Calculated properties

SnVS4 (P-3m1); MS-B86bl; net spin moment: 0.17 μB per atom
VMoO5 (vanadyl molybdate) (P4/n); mBEEF (remark: doubtful); net spin moment: 0.14 μB per atom
UNiP2 (P4/nmm); AM05; net spin moment: 0.25 μB per atom
Lu2VNiO6 (R-3); HSE06; net spin moment: 0.30 μB per atom